Simulation summary

According to r2SCAN+rVV10, Sn(NMe2)4 adsorbed on α-quartz SiO2(0001) with 9.7 geminal silanols per nm² (coverage 0.70 per nm², reacted: SnC8H26N4 (with H2 from the surface, on O)) (remark: this method missed its lab check; other products may be lower) has a reactive adsorption energy from the gas (negative if exothermic) of -1.98 eV.
At the ωB97M-V//r2SCAN+rVV10 level, Hf(NEt2)4 adsorbed on Si(100)-(2×1), with one OH and one H on each dimer, and every OH on the same side of the row (coverage 0.42 per nm², reacted: HfC16H41N4 (with H from the surface, on O)) (remark: not checked against measurements; other products may be lower) shows a reactive adsorption energy from the gas (negative if exothermic) of -2.20 eV.